Calculated properties

(10-12) Ga2Ag2ZrHf surface (P-6m2); RPBE; DFT (RPBE) adsorption energy for N* -1.90 eV
(100) Y2Ge surface (Pnma); RPBE; DFT (RPBE) adsorption energy for N* -2.87 eV
(110) AlGa4Fe surface (I4/mcm); RPBE; DFT (RPBE) adsorption energy for N* -0.15 eV
(100) cubic ZrC surface; RPBE; DFT (RPBE) adsorption energy for N* -0.15 eV
(10-11) LuSi2 surface (P6/mmm); RPBE; DFT (RPBE) adsorption energy for N* -0.31 eV
(130) ZrHf2As surface (Cmcm); RPBE; DFT (RPBE) adsorption energy for N* -3.31 eV
GdHg (Pm-3m), (110) surface; RPBE; DFT (RPBE) adsorption energy for N* -1.20 eV
(11-20) Ga4Co8Fe3Hf surface (R-3m); RPBE; DFT (RPBE) adsorption energy for N* -1.00 eV
(10-10) Au3La surface (P6_3/mmc); RPBE; DFT (RPBE) adsorption energy for N* 1.00 eV
(11-20) TlCa6Li2 surface (P-62m); RPBE; DFT (RPBE) adsorption energy for N* -1.81 eV
GaHf4Si (P4/mcc); RPBE (remark: −2.40 eV and −2.83 eV on other faces); DFT (RPBE) adsorption energy for N* -2.68 eV
(110) Ir2BaSi2 surface (P2_1/c); RPBE; DFT (RPBE) adsorption energy for N* 0.07 eV
Sc2CoGa8 (P4/mmm), (113) surface; RPBE; DFT (RPBE) adsorption energy for N* -0.18 eV
(100) rock salt LaS surface (Fm-3m); RPBE; DFT (RPBE) adsorption energy for N* 0.94 eV
(10-11) ZrHfN surface (P3m1); RPBE; DFT (RPBE) adsorption energy for N* -2.73 eV
(111) GaMnGe surface (P4/nmm); RPBE; DFT (RPBE) adsorption energy for N* 0.08 eV